| Compound | Space group | Case | Method | Density of states within about 0.2 eV of the Fermi level [states/eV per atom] | Mean Fermi velocity [10⁵ m/s] |
|---|---|---|---|---|---|
| rhombohedral ZnTi$_2$N | R$\bar{3}$m | under uniaxial strain of +0.8% in the [1$\bar{1}$00] direction | OFR2 | 0.639 | 2.949 |